When Ga incorporated on the Sn sublattice (Ga_Sn) (site 2 of 2) in zirconium niobium tin sulfide (ZrNbSn2S8) (space group Pm) (substitution level 1/8) is calculated with r²SCAN+D3(BJ), the electronic DOS in a window of about ±0.4 eV centered on the Fermi energy is 0.188 states/eV per atom.